Calculated properties

Within r²SCAN, La2Pt9Al16 (space group Immm) is found to have a reflectivity (450 nm) of 45 %, a reflectivity (550 nm) of 50 %, a reflectivity (633 nm) of 53 % and a reflectivity (650 nm) of 53 %. Sr3Al5 (space group P63/mmc) was studied in r²SCAN, where its color coordinate L* equals 79, its a* (CIELAB colour) equals -1, its CIELAB b* equals 1 and its CIELAB chroma C* equals 1. Within r2SCAN+U, YCrNpO6 (space group P-31c) is found to have a magnitude of the Cr spin magnetic moment with spin-orbit coupling of 2.37 Bohr magnetons, a magnitude of the Np spin magnetic moment with spin-orbit coupling of 1.09 Bohr magnetons and a total spin magnetic moment with spin-orbit coupling of 3.94 μB per formula unit. Within HSE06, Cs3Sn2I2Cl5 (space group I4/mmm) is found to have a calculated VBM–CBM gap of 1.79 eV.